DFT results

Q: What does HSE06 give for CaNb4Se8 (C2/m)?
A: The calculated band gap is 0.16 eV.

Task: estimate the r2SCAN shifted to the HSE06 gap result for BiTa3O9 (P2_1/m).
Answer: refractive index at long wavelengths 2.26, electronic permittivity 5.10, refractive index at 589 nm 2.33, birefringence at long wavelengths 0.109, birefringence at 589 nm 0.118 and Abbe number 24